## monoclinic HfO2, strontium–barium complex (Sr_Hf–Ba_Hf), lowest-energy configuration for each charge state
DD-r²SCAN results
remark: the pair may not be bound; not checked against measurements
lowest eigenvalue of the elastic dipole tensor in charge state -4, with the Fermi level at the VBM (positive for lattice expansion): 14.0 eV
elastic dipole tensor, middle principal component, q = -4, E_F at VBM, positive if the defect expands the lattice: 42.2 eV
largest elastic dipole eigenvalue at charge -4, Fermi energy at the valence-band maximum (positive if the lattice expands): 45.3 eV

## Si, nitrogen–antimony complex (N_i–Sb_Si), lowest-energy configuration for each charge state
DD-r²SCAN results
lowest eigenvalue of the elastic dipole tensor in charge state +1, with the Fermi level at the VBM (positive for lattice expansion): 0.6 eV
elastic dipole tensor, middle principal component, q = +1, E_F at VBM, positive if the defect expands the lattice: 11.3 eV
largest elastic dipole eigenvalue at charge +1, Fermi energy at the valence-band maximum (positive if the lattice expands): 20.3 eV

## ZrSiO4 (space group I41/amd, tetragonal), germanium in an interstitial position (Ge_i), lowest-energy structure on the migration pathway
HSE06 results
remark: depends on the cell's size; a rival form or path lies close; not checked against measurements
lowest eigenvalue of the elastic dipole tensor in charge state +4, with the Fermi level at the VBM (positive for lattice expansion): 20.1 eV
elastic dipole tensor, middle principal component, q = +4, E_F at VBM, positive if the defect expands the lattice: 22.8 eV
largest elastic dipole eigenvalue at charge +4, Fermi energy at the valence-band maximum (positive if the lattice expands): 28.8 eV

## diamond-cubic Ge (space group Fd-3m), C on Ge's site next to N on Ge's site, in its lowest form at each charge
DD-r²SCAN results
lowest eigenvalue of the elastic dipole tensor in charge state -1, with the Fermi level at the VBM (positive for lattice expansion): -25.3 eV
elastic dipole tensor, middle principal component, q = -1, E_F at VBM, positive if the defect expands the lattice: -25.3 eV
largest elastic dipole eigenvalue at charge -1, Fermi energy at the valence-band maximum (positive if the lattice expands): 0.5 eV

## 4H-SiC, carbon self-interstitial adjacent to silicon-site vanadium, lowest-energy configuration for each charge state
DD-r²SCAN results
remark: not checked against measurements
lowest eigenvalue of the elastic dipole tensor in charge state 0 (positive for lattice expansion): 8.8 eV
second-largest principal component of the elastic dipole tensor for charge state 0 (positive if the defect expands the lattice): 16.5 eV
elastic dipole tensor, max. principal value (q = 0, > 0 for expansion): 35.8 eV

## alpha-Al2O3, oxygen–hafnium complex (O_i–Hf_Al), lowest-energy configuration for each charge state
HSE06 results
remark: not checked against measurements
lowest eigenvalue of the elastic dipole tensor in charge state +1, with the Fermi level at the VBM (positive for lattice expansion): 18.6 eV
elastic dipole tensor, middle principal component, q = +1, E_F at VBM, positive if the defect expands the lattice: 28.5 eV
largest elastic dipole eigenvalue at charge +1, Fermi energy at the valence-band maximum (positive if the lattice expands): 45.9 eV

## beta-Ga2O3 (space group C2/m, monoclinic), vacancy–calcium complex (v_O–Ca_Ga), lowest-energy configuration for each charge state
DD-r²SCAN results
remark: the supercell may bias an open shell's anisotropy; not checked against measurements
lowest eigenvalue of the elastic dipole tensor in charge state +2, with the Fermi level at the VBM (positive for lattice expansion): 2.4 eV
elastic dipole tensor, middle principal component, q = +2, E_F at VBM, positive if the defect expands the lattice: 9.1 eV
largest elastic dipole eigenvalue at charge +2, Fermi energy at the valence-band maximum (positive if the lattice expands): 9.9 eV

## rutile GeO2 (space group P42/mnm, tetragonal), germanium-site chromium (Cr_Ge), lowest-energy configuration for each charge state
HSE06 results
remark: the supercell may bias an open shell's anisotropy; not checked against measurements
lowest eigenvalue of the elastic dipole tensor in charge state 0 (positive for lattice expansion): -0.6 eV
second-largest principal component of the elastic dipole tensor for charge state 0 (positive if the defect expands the lattice): 0.0 eV
elastic dipole tensor, max. principal value (q = 0, > 0 for expansion): 2.1 eV

## c-BN, sulfur–beryllium complex (S_N–Be_B), lowest-energy configuration for each charge state
DD-r²SCAN results
remark: not checked against measurements
lowest eigenvalue of the elastic dipole tensor in charge state 0 (positive for lattice expansion): 25.5 eV
second-largest principal component of the elastic dipole tensor for charge state 0 (positive if the defect expands the lattice): 30.3 eV
elastic dipole tensor, max. principal value (q = 0, > 0 for expansion): 30.3 eV

## HfSiO4 (space group I41/amd), Y on Hf's site next to Y on Hf's site, in its lowest form at each charge
HSEsol results
remark: the pair may not be bound; not checked against measurements
lowest eigenvalue of the elastic dipole tensor in charge state -2, with the Fermi level at the VBM (positive for lattice expansion): 26.4 eV
elastic dipole tensor, middle principal component, q = -2, E_F at VBM, positive if the defect expands the lattice: 26.9 eV
largest elastic dipole eigenvalue at charge -2, Fermi energy at the valence-band maximum (positive if the lattice expands): 29.2 eV

## ZnO, indium–copper complex (In_Zn–Cu_Zn), lowest-energy configuration for each charge state
DD-r²SCAN results
remark: not checked against measurements
lowest eigenvalue of the elastic dipole tensor in charge state 0 (positive for lattice expansion): 4.9 eV
second-largest principal component of the elastic dipole tensor for charge state 0 (positive if the defect expands the lattice): 8.3 eV
elastic dipole tensor, max. principal value (q = 0, > 0 for expansion): 9.9 eV

## α-quartz SiO2 (space group P3221, trigonal), hydrogen–hafnium complex (H_i–Hf_Si), lowest-energy configuration for each charge state
HSE06 results
remark: not checked against measurements
lowest eigenvalue of the elastic dipole tensor in charge state -1, with the Fermi level at the VBM (positive for lattice expansion): 2.1 eV
elastic dipole tensor, middle principal component, q = -1, E_F at VBM, positive if the defect expands the lattice: 5.9 eV
largest elastic dipole eigenvalue at charge -1, Fermi energy at the valence-band maximum (positive if the lattice expands): 10.0 eV

## C-type Sc2O3, indium in an interstitial position (In_i), lowest-energy structure on the migration pathway
HSE06 results
remark: a rival form or path lies close; not checked against measurements
lowest eigenvalue of the elastic dipole tensor in charge state +3, with the Fermi level at the VBM (positive for lattice expansion): 16.1 eV
elastic dipole tensor, middle principal component, q = +3, E_F at VBM, positive if the defect expands the lattice: 16.1 eV
largest elastic dipole eigenvalue at charge +3, Fermi energy at the valence-band maximum (positive if the lattice expands): 19.4 eV

## bixbyite In2O3 (space group Ia-3), Mo on In's site next to interstitial O, in its lowest form at each charge
r2SCAN results
remark: not checked against measurements
lowest eigenvalue of the elastic dipole tensor in charge state +3, with the Fermi level at the VBM (positive for lattice expansion): 4.3 eV
elastic dipole tensor, middle principal component, q = +3, E_F at VBM, positive if the defect expands the lattice: 7.3 eV
largest elastic dipole eigenvalue at charge +3, Fermi energy at the valence-band maximum (positive if the lattice expands): 11.0 eV

## zinc-blende SiGe (space group F-43m), interstitial Mn, an ordered alloy, in the lowest form on its migration path
PBEsol results
remark: not checked against measurements
lowest eigenvalue of the elastic dipole tensor in charge state 0 (positive for lattice expansion): 0.9 eV
second-largest principal component of the elastic dipole tensor for charge state 0 (positive if the defect expands the lattice): 0.9 eV
elastic dipole tensor, max. principal value (q = 0, > 0 for expansion): 2.4 eV

## AlN, hafnium–hafnium complex (Hf_Al–Hf_Al), lowest-energy configuration for each charge state
DD-r²SCAN results
remark: not checked against measurements
lowest eigenvalue of the elastic dipole tensor in charge state -1, with the Fermi level at the VBM (positive for lattice expansion): 15.1 eV
elastic dipole tensor, middle principal component, q = -1, E_F at VBM, positive if the defect expands the lattice: 34.5 eV
largest elastic dipole eigenvalue at charge -1, Fermi energy at the valence-band maximum (positive if the lattice expands): 37.6 eV